Calculated properties

With HISS+SOC, we obtain for a (100)-oriented surface of Pd2Al (space group Pnma, no. 62) (5.4 Å thick layer) (remark: doubtful: it includes the strain energy of another functional's geometry) a surface energy σ of 1.73 J m⁻².

Calculations on Ta4Mo3Ir (space group Pmmm, no. 47) with hybrid DFT (HSE06) yield a G_VRH of 103.0 GPa, a Young's modulus (Voigt–Reuss–Hill average) of 273.4 GPa and a Poisson's ratio (Hill) of 0.327.

Calculations on a (001)-oriented surface of K2NiF4-type dicalcium silicate (5.8 Å thick layer) with HISS yield a theoretical direct gap Eg,dir of 4.985 eV.

With DFT (r2SCAN), we obtain for a (010)-oriented surface of anticotunnite lithium sulfide (9.4 Å thick layer) a surface energy σ of 0.61 J m⁻².

Calculations on the (100) surface of CaCu2GeS4 (space group I-42m) (14.5 Å film) with r2SCAN+rVV10 yield an electron affinity (EA) of 3.68 eV.

With hybrid DFT (HSE06), we obtain for Te substituting for As (site 2 of 4) in Al5As4Sb (space group Cm) (1 in 20) a theoretical largest gap near EF of 1.633 eV and a theoretical energy gap between occupied and unoccupied states of 0.000 eV.

Calculations on plumboselite (Pb3SeO5) with hybrid DFT (HSE06) (remark: doubtful: it includes the strain energy of another functional's geometry) yield a ΔEf of -1.03 eV/atom.

Calculations on W2MoVTe8 (space group P3m1) with hybrid DFT (HSE06) yield a theoretical largest gap near EF of 0.447 eV.